First-principles data

r2SCAN+rVV10 predicts that BaSrScTiO6 (F-43m, cubic) has an E_f of -3.33 eV/atom.
DFT (r2SCAN) predicts that InSnCu2 (P-6m2, hexagonal) (remark: doubtful) has an energy relative to the P-3m1 ordering with 50% unlike pairs of -7.000 meV atom⁻¹.
MACE-MPA-0 (machine-learned potential) predicts that VAu6Li (P4/mmm, tetragonal) has a G_VRH of 27.97 GPa, an E_Hill of 77.13 GPa, a highest Γ-point phonon frequency of the simulation cell of 281.0 cm⁻¹, a Poisson's ratio from the Hill-averaged bulk and shear moduli of 0.379, a speed of sound (longitudinal, polycrystalline) of 3.102 km/s and a polycrystalline shear wave velocity of 1.369 km/s.
r2SCAN+D3(BJ) gives PtNO2F6 (Cmmm, orthorhombic) (-1.6% uniaxial strain parallel to [010]) a density of states within about 0.2 eV of the Fermi energy of 0.542 states/eV per atom, a spin polarization around the Fermi energy of -94.01 %, a largest local magnetic moment (spin contribution) of 0.479 Bohr magnetons, an energy difference ΔE with respect to the unstrained lattice of 0.459 meV atom⁻¹ and a uniaxial stress σ (positive in tension) of -0.609 GPa.
r2SCAN+SOC gives Hf2Cu2GaSiAs2 (P-4m2, tetragonal) an average volume per atom of 16.0 Å3/atom.
SOGGA predicts that SrGaSiH (P3m1, trigonal) (biaxially strained by -2.4% in the (10-10) plane) has a lowest zone-center optical phonon frequency (negative if imaginary) of 143.6 cm⁻¹.
hybrid DFT (HSE06) gives Lu2Cu2SrPbS6 (Amm2, orthorhombic) (in the Lu2Cu2SrPbSe6 lattice) an average nearest-neighbor distance of 2.559 Å and an average distance from the S site to the atoms in its nearest-neighbour shell of 2.590 Å.
r2SCANh gives C6H6S6 (P21/c, monoclinic) (+1.6% uniaxial strain parallel to [010]) a calculated band-gap energy of 3.39 eV.
r2SCAN+rVV10 predicts that Mo2TiS6 (P-31m) (on the lattice of Hf2TiS6) has a calculated band-gap energy of 0.00 eV.
hybrid DFT (HSE06) gives rhombohedral Al4C3 (shear strain of +2.4% between the [1-100] and [11-20] directions) (remark: doubtful) a conduction-band effective mass of 0.34 m₀.
SevenNet-l3i5 (machine-learned potential) predicts that Pd2Sn3 (P63/mmc) (-4.5% biaxial strain in the (10-10) plane) has an energy difference ΔE with respect to the unstrained lattice of 19.04 meV atom⁻¹ and a mean biaxial stress (tension positive) of -2.897 GPa.
r2SCAN+rVV10 predicts that W2TiMoSe8 (P3m1, trigonal) has a volumetric mass density of 7.499 g/cm^3, an average nearest-neighbor distance of 2.539 Å, a lattice parameter along the a axis of 3.347 Å, a unit cell dimension c of 26.10 Å and an average Se-site bond length (3 nearest neighbors) of 2.539 Å.
AM05+SOC predicts that Co5GaAs (P4/mmm, tetragonal) has a magnetic moment per atom of 0.57 Bohr magnetons per atom.
B3LYP predicts that Li4CuCl5 (R3m, rhombohedral) has a calculated band-gap energy of 4.00 eV.
v2-sregTM gives Rh3Ni3Ru2Al8 (P4/mmm, tetragonal) a density of states within about 0.4 eV of the Fermi energy of 0.343 states/eV per atom.
r2SCAN+rVV10 gives Y2AsPO6 (R3m) (remark: doubtful: it includes the strain energy of another functional's geometry) an E_f of -2.78 eV/atom.
revTPSS gives Pb4CdTe5 (I4/mmm) an E_f of -0.35 eV/atom.
DFT (PBEsol) predicts that Yb6O6SeS2 (P-31m) (remark: 4f levels left out) has a G_VRH of 76.09 GPa, an E_Hill of 192.7 GPa, an elastic stiffness constant C11 of 231.4 GPa, an elastic stiffness constant C12 of 101.6 GPa and an elastic stiffness constant C13 of 84.49 GPa.
DFT (PBEsol) gives Ce2FeGe4 (Amm2, orthorhombic) (-2% uniaxial strain parallel to [100]) a density of states within about 0.2 eV of the Fermi energy of 1.383 states/eV per atom, a spin polarization around the Fermi energy of -19.84 %, a largest local magnetic moment (spin contribution) of 0.876 Bohr magnetons, an energy difference ΔE with respect to the unstrained lattice of 4.028 meV atom⁻¹ and a uniaxial stress σ (positive in tension) of -3.222 GPa.
DFT (PBEsol) gives Ta4Co3Ir3Al6 (Fmm2) (Fmm2 order with 75% unlike pairs) an E_f of -0.34 eV/atom.
DFT (r2SCAN) predicts that CsCuBr2I (I4/mmm, tetragonal) (in the CsAgBr2I lattice) has an average nearest-neighbor distance of 2.715 Å and an average Cu-site bond length (6 nearest neighbors) of 2.789 Å.
r2SCAN+rVV10 predicts that SrPbZr3O8 (Cm) has an average volume per atom of 15.4 Å3/atom.
DFT (PBEsol) predicts that Ti8Rh (I4/mmm, tetragonal) has a density of states within about 0.2 eV of the Fermi energy of 1.706 states/eV per atom.
DFT (r2SCAN) gives Ti2MoN3 (Immm) a longest N–X distance (X = first-shell neighbor) of 2.201 Å.
DFT (r2SCAN) predicts that AgInSn (C2/m, monoclinic) (-1% uniaxial strain parallel to [001]) has a density of states within about 0.2 eV of the Fermi energy of 0.435 states/eV per atom.
DFT (r2SCAN) gives BaNb2O6 (Pmma, orthorhombic) (biaxially strained by +0.8% in the (010) plane) (remark: doubtful: the result may have an error that comes from the set-up or the analysis) a conduction-band effective mass of 0.67 m₀.
SCAN+rVV10 gives BTe (P-3m1, trigonal) an energy at which optical absorption first reaches 10 per micrometre of 2.971 eV, an optical reflectance for 589 nm light of 29.62 %, a n(589 nm) of 3.388, an imaginary part of the refractive index at 589 nm of 0.000, a n(193 nm) of 1.863 and an imaginary part of the refractive index at 193 nm of 2.517.
DFT (PBEsol) predicts that Au2FeGeSe4 (Pmn21, orthorhombic) (remark: not the ground state) has a magnetic moment per atom of 0.43 Bohr magnetons per atom.
CHGNet 0.3.0+D3(BJ) (machine-learned potential) predicts that 1T-SnSe2 (P-3m1) (-0.75% biaxial strain in the (10-10) plane) has an energy difference ΔE with respect to the unstrained lattice of 0.204 meV atom⁻¹ and a mean biaxial stress (tension positive) of -0.176 GPa.
PBEsol+D3(BJ) gives PbCd3SeTe3 (Pmm2) (remark: doubtful: it includes the strain energy of another functional's geometry) an E_f of -0.20 eV/atom.
PET-OMAD-S (machine-learned potential) predicts that InB5N3P3 (Cm, monoclinic) (remark: without LO-TO splitting) has a highest phonon wavenumber at q = 0 (without LO–TO splitting) of 1380 cm⁻¹.
DFT (PBEsol) gives Hf2Ti2MoIr3 (I-4m2, tetragonal) (remark: doubtful: the average over energy may be far from the value at the Fermi level itself, and can even change the other way) a density of states within about 0.2 eV of the Fermi energy of 0.492 states/eV per atom.